Simulation summary

Formula, Space group, Case, Functional, Remark, Engineering shear strain γ at the ideal shear strength [%]
TiSi₂, "P6₂22, no. 180", "C40 structure, in shear on (0001) along [-12-10], other stresses relaxed", DFT-PBEsol, not checked against measurements; in r2SCAN an instability sets in before the peak, 28
LiF, "Fm-3m, no. 225", "in shear on (001) along [110], other stresses relaxed", DFT-PBEsol, not checked against measurements, 22.6